KCs₂I₃(11-20) slab (P-3m1), 5.2 Å slab | HSE12s | ionization energy: 6.11 eV